DFT results

According to DFT-PBEsol, Fe2PtNi5 (Pmmm) (-3.6% (100) biaxial strain, out-of-plane dimension fixed) has a nearest-neighbor distance averaged over all atoms of 2.396 Å, a d_min(Fe–first shell) of 2.360 Å and a maximum first-shell Fe–neighbour separation r_max of 2.535 Å.